CuPd (space group Pm-3m), slip by 1/2[1-11] on (110)
functional: r2SCAN
remark: not checked against measurements
unstable stacking energy, atoms relaxed laterally as well as along the fault normal: 443 mJ/m²
fraction of the full slip at which the generalized stacking fault energy peaks, also relaxed laterally: 0.5